DFT results

Q: What does r²SCAN give for Ti2InC MAX phase?
A: The CIE 1976 lightness is 77, the a* (CIELAB colour) is -1, the CIELAB yellow-blue coordinate b* is 5 and the colour coordinate C* (CIELAB) is 5.